Computed values

| compound | symmetry | theory | result |
|---|---|---|---|
| CuAgTe4O10 | P-1 | rVV10 | density ρ 5.774 g/cm³; ⟨d$_{NN}$⟩ 1.949 Å; lattice parameter a 5.401 Å; b-axis length 6.738 Å; unit cell dimension c 7.770 Å; average of the 3 shortest interatomic distances from the Te site 1.950 Å |
| InAl$_2$As$_2$Bi | P3m1 | r²SCAN | density ρ 5.286 g/cm³; ⟨d$_{NN}$⟩ 2.524 Å; lattice parameter a 4.276 Å; unit cell dimension c 10.46 Å; average of the 4 shortest interatomic distances from the Bi site 2.728 Å |
| Ti6CuPd | Pm-3 | r²SCAN | density ρ 6.042 g/cm³; ⟨d$_{NN}$⟩ 2.560 Å; lattice parameter a 5.009 Å; average of the 12 shortest interatomic distances from the Cu site 2.795 Å |
| In$_2$MgSeSTe$_2$ | P1 | r²SCAN | density ρ 4.631 g/cm³; ⟨d$_{NN}$⟩ 2.590 Å; lattice parameter a 6.059 Å; b-axis length 6.209 Å; unit cell dimension c 7.283 Å; mean nearest-neighbour (NN) distance of selenium for a coordination number of 3 2.622 Å |